zinc blende ZnS (F-43m), Ru at an interstitial site, in the lowest form on its migration path by DFT (PBEsol) (remark: not checked against measurements) → principal value of the isotropic elastic dipole tensor, P, for q = 0 (positive = expansive) 5.3 eV
zinc-blende GaAs (F-43m), vanadium (V, which isn't a vacancy) on Ga's site, in its lowest form at each charge by hybrid DFT (HSE06) → principal value of the isotropic elastic dipole tensor, P, for q = 0 (positive = expansive) 1.0 eV
zinc blende GaP (F-43m), Co at an interstitial site, in the lowest form on its migration path by DFT (PBEsol) (remark: a rival form or path lies close; not checked against measurements) → isotropic elastic dipole in charge state +1 with the Fermi level at the VBM (positive for lattice expansion) 2.2 eV
zinc blende AlAs (F-43m), In at an interstitial site, in the lowest form on its migration path by DFT (PBEsol) (remark: a rival form or path lies close; not checked against measurements) → isotropic elastic dipole in charge state +1 with the Fermi level at the VBM (positive for lattice expansion) 10.7 eV
cubic CdTe, Na dopant on a Cd site, in its lowest form at each charge by DFT (r2SCAN) (remark: not checked against measurements) → isotropic elastic dipole in charge state -1 with the Fermi level at the VBM (positive for lattice expansion) 1.8 eV
cubic TiC, P dopant on a Ti site by RPBE (remark: not checked against measurements) → one third of the trace of the isotropic elastic dipole tensor, Tr(P)/3 (positive if the defect expands the lattice) -4.3 eV
fcc Co, Nb at a substitutional site by DFT (PBEsol) (remark: the same calculation in RPBE missed its lab check) → one third of the trace of the isotropic elastic dipole tensor, Tr(P)/3 (positive if the defect expands the lattice) 7.6 eV
diamond-cubic Ge (Fd-3m), Tc at a substitutional site, in its lowest form at each charge by DD-r2SCAN → isotropic elastic dipole in charge state -1 with the Fermi level at the VBM (positive for lattice expansion) -0.4 eV
sphalerite ZnTe, Sb dopant on a Zn site, in its lowest form at each charge by DFT (r2SCAN) (remark: not checked against measurements) → isotropic elastic dipole in charge state +2 with the Fermi level at the VBM (positive for lattice expansion) 9.9 eV
zinc blende Si₀.₅Ge₀.₅ (F-43m), W dopant on a Si site, an ordered alloy, in its lowest form at each charge by DFT (r2SCAN) (remark: not checked against measurements) → principal value of the isotropic elastic dipole tensor, P, for q = 0 (positive = expansive) 3.8 eV
3C-SiC (F-43m), Sc on Si's site, in its lowest form at each charge by DFT (r2SCAN) (remark: not checked against measurements) → isotropic elastic dipole in charge state -1 with the Fermi level at the VBM (positive for lattice expansion) 14.1 eV
zinc-blende InP (F-43m), interstitial K, in the lowest form on its migration path by DFT (PBEsol) (remark: the same calculation in r2SCAN missed its lab check) → isotropic elastic dipole in charge state +1 with the Fermi level at the VBM (positive for lattice expansion) 10.7 eV